Computed values

Crystal  Space group  System  Functional  Remark  Result
6-layer WS2 film with stacking AbA BcB AbA CaC BcB CaC, lettered from the bottom  -  sites lettered from the bottom, anions in capitals  r2SCAN+rVV10  not checked against measurements  mean electrostatic potential at layer 5's atoms minus layer 4's (from the bottom) 54.5 mV; electron transfer upward from layer 4 to layer 5 -1.71 ×10¹² cm⁻²; mean electrostatic potential at layer 6's atoms minus layer 5's (from the bottom) -60.4 mV; electron transfer upward from layer 5 to layer 6 1.72 ×10¹² cm⁻²
Ru in bcc Mo (at the Σ7 (321)[-111] STGB)  -  substituting for Mo, 5.38 solute atoms per nm²  r2SCAN + Landauer transport  this method missed its lab check on pure metals' clean boundaries; the solute changed the boundary's structure; may not be converged  specific resistance added to the clean boundary's 0.128 fΩ m²; specific resistance 0.895 fΩ m²; mean electron reflection probability 51.6 %; Landauer conductance per area 0.5767 ×10¹⁵ S/m²
am-Ta2O5 with a surface OH concentration of 4.7 per nm²  -  Al atom (in C3H8AlO2; bonded to 2 O, and to 2 O of the surface) of the adsorbed product of the step O-AlMe(OiPr)* + H2O → O-Al(OH)(OiPr)* + CH4 (earlier: AlMe2(OiPr) monomer binds at O-H and loses Me as CH4), coverage 0.79 per nm²  PBEsol ΔSCF on r2SCAN+rVV10 geometries  not checked against measurements; one small patch, and a learned potential made the glass; the surface is metastable, as it has a lower form; the product may have lower forms  core-level Al 2p3/2 binding-energy shift (relative to Al bonded to O and 2 C in gaseous AlMe2(OiPr)) -1.00 eV
SiN:H (Si-rich, amorphous, H content 13 at.%, model Si52N56H16)  -  one Ar atom, at one cell's bottleneck, in a ring of 6 Si and 4 N atoms, centred 1.06 Å from the nearest atom of the undisturbed glass, closest contact Ar to H 2.13 Å  transition-state theory on r2SCAN+rVV10  not checked against measurements; the glass is a bond-switching model; uncertain by an order of magnitude or more; a real film may be far more permeable  log10 of the permeability in mol/(m s Pa) (that cell's, dilute gas, 25 °C) -106.1; log10 of the permeability in mol/(m s Pa) (that cell's, dilute gas, 200 °C) -72.2; log10 of the permeability in mol/(m s Pa) (that cell's, dilute gas, 400 °C) -55.0
α-cristobalite SiO2(101) with 4.9 single silanols per nm²  -  etch step (*CH2)2(*O)SiF + H(g) → (*CH2)2SiF• + *OH (H• breaking the Si-O back bond, from the O side; CH2 in place of two of the site's O neighbours), 1.63 nm² cell  rev-vdW-DF2//r2SCAN+rVV10  not checked against measurements  adsorption energy before reaction (negative if bound) -0.09 eV; reaction energy (from the separated reactants to the product) 0.87 eV; reaction energy (from the separated reactants to the product, at the best site found) 0.60 eV
amorphous In-Zn-O with In:Zn = 1:2  -  O atom (bonded to 3 In and 2 Zn; 3.19 Å from the defect) at an O vacancy (charge +2; the missing O was bonded to 2 In and 1 Zn; nearest metals In at 2.1 Å, Zn at 2.2 Å, In at 2.3 Å, Zn at 2.6 Å and Zn at 3.2 Å)  HSE06 on r2SCAN geometries  such values missed their lab check; a learned potential made the glass  quadrupole coupling C_Q of ¹⁷O -3.36 MHz
aqueous cleavage of the Ge-Ge bond of GeH2-Ge on an edge of a ten-atom cage cut from germanium and capped with H, as on a (100) face (a cluster model of germanium) by HF  -  3 further explicit waters, etchant at 1 mol/L, direct path with no adduct  LC-ωPBE-D3(BJ)/SMD//B3LYP-D4  this method missed its lab check  Gibbs energy of the reactant complex relative to the separated reactants (25 °C) 21.6 kJ/mol; Gibbs energy of the transition state relative to the separated reactants (Ge-F forms, Ge-Ge breaks and 4 H transfers, 25 °C) 176.5 kJ/mol; Gibbs energy of the product complex relative to the separated reactants (25 °C) 44.1 kJ/mol
3C-SiC (space group F-43m) doped with 3.0×10²¹ cm⁻³ Be occupying 6.25% of the Si sites  -  periodic array of neutral dopants, at the undoped r2SCAN lattice, site symmetry -43m, no spin-orbit coupling  LAK on r2SCAN geometries  not checked against measurements; another form is close in energy, and other methods may prefer it  Fermi level below the valence band edge (undoped host with as many holes in jellium) 0.434 eV
3C-carborundum  F-43m  Au_Si, 3C polytype, charge 0, spin 3/2, about Td symmetry, nucleus: Si with 4 C at 1.89 Å, 4.36 Å from the atom with the most spin, mean of 6 alike  hybrid DFT (HSE06)  the isotropic part lacks core polarization  isotropic ²⁹Si hyperfine coupling a 0.40 MHz; axial ²⁹Si hyperfine coupling b (A∥ = a + 2b) -0.11 MHz
amorphous In-Ga-O with In:Ga = 1:1  -  O atom (bonded to 3 In and 1 Ga at 2.09 to 2.26 Å), defect-free, quenched sample 6  LAK on r2SCAN geometries  such values missed their lab check; a learned potential made the glass; the sign means little, as η is near 1  quadrupole coupling C_Q of ¹⁷O -1.95 MHz
splitting of the Si–Si linkage in SiH(OH)2-SiH3 (a molecular model of silicon) by the combined action of HF and H3O⁺ in water  -  3 further explicit waters, etchant at 1 mol/L, its parts already together, associative path  ωB97M-V/C-PCM//B3LYP-D4  this method missed its lab check; the change with temperature is unreliable  log10 of the Eyring rate per bond in s⁻¹ (80 °C, 1 mol/L of preassociated etchant) -7.0
CF4 on pristine TiN(111) with an outermost Ti layer  -  coverage 1.08 per nm², intact  vdW-DF2  the same calculation in r2SCAN+rVV10 missed its lab check  adsorption energy (negative if bound) -0.13 eV
ZrSiO4  I41/amd  N on O's site next to N on O's site, charge -1, spin 1/2, about C1 symmetry, nucleus: Zr with 7 O at 2.13 to 2.30 Å and 1 N at 2.16 Å, 2.16 Å from the atom with the most spin  PBEsol on HSE06 geometries  this charge is never the stable one; the isotropic part is numerically unsure by about 3 MHz; the isotropic part lacks core polarization  isotropic ⁹¹Zr hyperfine coupling a 10.6 MHz
bare monoclinic HfO2(-111)  -  I atom (bonded to Hf, and to Hf of the surface; I-Hf 2.95 Å, I-surface Hf 3.03 Å) of intact adsorbed HfI4, coverage 0.76 per nm²  r2SCAN ΔSCF on r2SCAN+rVV10 geometries  not checked against measurements  core-level I 3d5/2 binding-energy shift (relative to I bonded to Hf in gaseous HfI4) -1.77 eV; initial-state part of the I 3d5/2 shift (relative to I bonded to Hf in gaseous HfI4) -0.67 eV; final-state (screening) part of the I 3d5/2 shift (relative to I bonded to Hf in gaseous HfI4) -1.10 eV
antipolar orthorhombic Pbca Hf0.5Zr0.5O2 with a strontium cation fraction of 3.12% and a compensating oxygen-vacancy concentration of 1.56% of O sites  -  clamped to the polar phase's (001) plane at +3% biaxial strain, in its own lowest orientation, one quasi-random Zr16Hf15SrO63 cell  r2SCAN+rVV10  not checked against measurements  energy relative to the polar Pca21 film -36.5 meV per formula unit
reaction RhCp(CO)2* → Rh(cyclo[CCHCHCHCH])(CO)2* + H* on Rh(211) precovered with 1.7 (Cp) per nm²  -  1.78 nm² cell  harmonic transition-state theory on rev-vdW-DF2  this method missed its lab check on clean surfaces' barriers; the layer rearranges into a higher form than its reference, and a lower one may exist; an adsorbate's ring lies on the surface, and has nearly left its metal; the search may have missed a lower arrangement of the layer; the barrier may be too low, as DFT didn't follow the whole path; DFT didn't follow the whole path; the saddle is mainly another motion than the bond's breaking; may be too fast, as any rise to the separated fragments isn't counted  log10 of the forward rate constant in s⁻¹ (200 °C) 7.5; log10 of the forward rate constant in s⁻¹ (300 °C) 8.6; log10 of the forward rate constant in s⁻¹ (400 °C) 9.3
the reaction C6H6* → cyclo[CCHCHCHCHCH]* + H* on Si-terminated tetragonal WSi2(112) precovered with 14.5 Si per nm²  -  1.24 nm² cell  harmonic transition-state theory on r2SCAN+rVV10//rev-vdW-DF2  the same calculation in rev-vdW-DF2 missed its lab check on clean surfaces' barriers; the surface itself rearranges; the layer rearranges into a lower form than its reference; the search may have missed a lower arrangement of the layer  log10 of the backward rate constant in s⁻¹ (300 °C, per site at unit coverages) -3.1
an O vacancy near the interface of SiO2 on the polar faces of 4H-SiC (model 3)  -  1.1 Å into the amorphous SiO2 from interface 1, the Si face, (0001), of 4H-SiC against SiO2, at a site bonded to 2 Si  hybrid DFT (HSE06)  one site in one model; this method missed its lab check  mass-weighted displacement ΔQ between the charge states (+2/0) 9.7 amu^½ Å
cubic diamond (carbon)  -  B_C-Mg_C pair, charge 0, spin 1/2, about Cs symmetry, nucleus: B with 3 C at 1.52 Å and 1 Mg at 1.88 Å, part of the defect, 3.24 Å from the atom with the most spin  hybrid DFT (HSE06)  in a test radical the isotropic part was over 25% off the all-electron value  principal ¹¹B hyperfine value (smallest in size) -4.56 MHz; principal ¹¹B hyperfine value (middle in size) -6.00 MHz; principal ¹¹B hyperfine value (largest in size) -6.34 MHz; core-polarization part of the isotropic ¹¹B hyperfine coupling -0.21 MHz
amorphous In-Ga-Zn oxide (In:Ga:Zn = 1:3:6)  -  O atom (bonded to 1 In and 3 Zn; 2.95 Å from the defect) at interstitial H (charge -1; as a hydroxyl; nearest metals Zn at 2.6 Å, Zn at 2.6 Å, Zn at 2.6 Å, Ga at 2.6 Å and Zn at 2.8 Å)  DFT (r2SCAN)  such values missed their lab check; a learned potential made the glass; it may ionize in a larger cell; metals trap two of the electrons, and in HSE06 such forms are almost never as stable as charge +1; includes a lasting rearrangement of the glass  quadrupole coupling C_Q of ¹⁷O 2.26 MHz; field-gradient asymmetry η 0.55
amorphous Ga-Zn-O with Ga:Zn = 1:2  -  Zn atom (neighbours O at 1.95, 1.97, 1.97, 2.12 and 2.37 Å; nearest metal Zn at 2.69 Å; 4.79 Å from the defect) at an O vacancy holding one H (charge 0; as H on metal; the missing O was bonded to 1 Ga and 2 Zn; nearest metals Zn at 1.2 Å, Ga at 1.7 Å, Zn at 2.5 Å, Zn at 3.3 Å and Ga at 3.4 Å)  HSE06 on r2SCAN geometries  a learned potential made the glass; it may ionize in a larger cell; this form is never the stable one in HSE06  net s spin on the atom (in its PAW sphere) 0.004 electrons; net p spin on the atom (in its PAW sphere) 0.003 electrons; net d spin on the atom (in its PAW sphere) 0.002 electrons
BCl3 adsorbed on fluorinated rutile GeO2(110), with 5.6 terminal F and 5.6 bridging F per nm²  -  coverage 0.93 per nm², reacted: split into BFCl2 (with F from the surface, unbound) and Cl (on Ge), 1 B-Cl bond opened  ωB97M-V//r2SCAN+rVV10  not checked against measurements; depends on the slab's thickness; other products may be lower  reactive adsorption energy from the gas (negative if exothermic) -0.89 eV
reaction Cu(hfac)(vtms)* → Cu(hfac)* + vtms* on Cu(111)  -  hfac: hexafluoroacetylacetonate, vtms: vinyltrimethylsilane, SiC5H12  optB88-vdW//rev-vdW-DF2  this method puts whole depositions too far uphill  reaction energy (each species adsorbed separately) 0.56 eV
free-standing (001) slab of antipolar orthorhombic (Pbca) ZrO2 with 6 cation layers  -  indexed on a 10.1 × 5.3 × 5.1 Å cell, with 2 × (O replaced by NH) on each face per 53 Å² cell  r2SCAN+rVV10  the same calculation in HSE06 missed its lab check; sensitive to the arrangement of H; the k-mesh can miss a band edge  ionisation energy (from the bulk band edge, mean of both faces) 7.07 eV